DFT results

When the polar o-phase of ZrO2 (Pca2₁) (coherent with the (001) plane of the polar phase at +2% biaxial strain, in its own most stable orientation) is calculated with r2SCAN+rVV10, the average Bader charge of Zr is 2.69 e and the average Bader charge of O is -1.35 e.